Simulation summary

[RPBE + transition-state theory with r²SCAN vibrations] ReAl6 (Cmcm), 0.2 at.% excess Al (remark: the same calculation in r2SCAN missed its lab check on diffusion in compounds; a lower path may exist; may not be converged with the cell's size): Arrhenius activation energy at 300 °C of the net-transport (not tracer) diffusivity of whole formula units (along b) = 4.01 eV, log10 of the net-transport (not tracer) diffusivity of whole formula units in cm²/s at 100 °C (along b) = -55.7, log10 of the net-transport (not tracer) diffusivity of whole formula units in cm²/s at 300 °C (along b) = -36.8, log10 of the net-transport (not tracer) diffusivity of whole formula units in cm²/s at 400 °C (along b) = -31.6